Calculated properties

## glassy InGaZnO4, O atom (neighbours Ga at 1.87 Å (which has 4 O), Ga at 1.92 Å (5 O), In at 2.09 Å (5 O); 2.91 Å from the defect) at an O vacancy (charge 0; the missing O was bonded to 2 In and 1 Ga; nearest metals In at 1.4 Å, Ga at 1.7 Å, In at 2.2 Å, Ga at 3.7 Å and Ga at 3.7 Å), 1 eV line broadening, absolute energy scale set by the measured peak of ZnO
r2SCAN with a full core hole results
remark: not checked against measurements; a learned potential made the glass
peak cross-section of the O K-edge absorption (1st of 2 peaks): 1.20 Mb
peak cross-section of the O K-edge absorption (2nd of 2 peaks): 0.56 Mb